Simulation summary

[PET-MAD-S 1.6 (machine-learned potential)] GaAl4As4Sb (space group R3m), (11-20) surface, 6.2 Å film: specific surface energy = 0.77 J/m^2